Computed values

Task: estimate the r2SCAN result for the (0001) LiYTe2 surface in #166.
Answer: ionization energy 4.43 eV

Task: estimate the r2SCAN result for the (010) surface of CaAlSiN3 in Cc.
Answer: ionization energy 4.75 eV

Task: estimate the r2SCAN+rVV10 result for the (11-20) Cd4Te3S surface in #160.
Answer: ionization energy 5.62 eV

Task: estimate the r2SCAN result for the (0001) Tl3Sc5O12 surface in #148.
Answer: ionization energy 6.27 eV

Q: What does r2SCAN+rVV10 give for the (010) surface of YAl3N4 in Cm?
A: The ionization energy is 4.24 eV.

Q: What does r2SCAN give for the (0001) surface of BiSbSiO6 in P312?
A: The ionization energy is 5.33 eV.

Q: What does r2SCAN+rVV10 give for a (001) slab of uranyl sulfate (UO2(SO4)) in #12?
A: The ionization energy is 8.51 eV.

Task: estimate the r2SCAN result for the (10-1) surface of PbTi2O6 in C2/m.
Answer: ionization energy 7.28 eV

Q: What does r2SCAN give for the (100) β-CsBiS2 surface?
A: The ionization energy is 4.24 eV.

Q: What does r2SCAN give for the (100) Li4Ca2Cu6As4S13 surface in #121?
A: The ionization energy is 4.80 eV.

Task: estimate the r2SCAN+rVV10 result for the (0001) CsAc3Sb2S2 surface in #166.
Answer: ionization energy 0.95 eV

Q: What does r2SCAN+rVV10 give for the (11-20) CsTaWN4 surface in #173?
A: The ionization energy is 4.76 eV.

Task: estimate the r2SCAN result for the (11-20) MnHfO3 surface in #161.
Answer: ionization energy 5.20 eV

Task: estimate the r2SCAN+rVV10 result for the (110) surface of Mg2HfO4 in P4122.
Answer: ionization energy 5.96 eV

Q: What does r2SCAN+rVV10 give for the (100) CsSi3P3 surface in #12?
A: The ionization energy is 3.35 eV.

Q: What does r2SCAN give for the (110) Cs3Zn3BiP2 surface in #63?
A: The ionization energy is 3.23 eV.

Task: estimate the r2SCAN+rVV10 result for the (0001) surface of CaWN2 in P63/mmc.
Answer: ionization energy 3.27 eV

Task: estimate the r2SCAN result for a (001) slab of CrO(PO4) in #85.
Answer: ionization energy 7.65 eV

Task: estimate the r2SCAN result for a (110) slab of magnesium metaphosphate (MgP2O6) in #15.
Answer: ionization energy 7.81 eV

Q: What does r2SCAN+rVV10 give for the (100) surface of BaSb2Te4 in Pnma?
A: The ionization energy is 4.39 eV.

Task: estimate the r2SCAN result for the (112) surface of YAlO3 in Pnma.
Answer: ionization energy 6.65 eV

Task: estimate the r2SCAN result for the (11-2) La2InAlO6 surface in #14.
Answer: ionization energy 6.11 eV

Task: estimate the r2SCAN result for the (01-1) Y5TaWO12 surface in #2.
Answer: ionization energy 3.60 eV

Task: estimate the r2SCAN+rVV10 result for the (001) surface of Sc2S3 in P21/m.
Answer: ionization energy 7.42 eV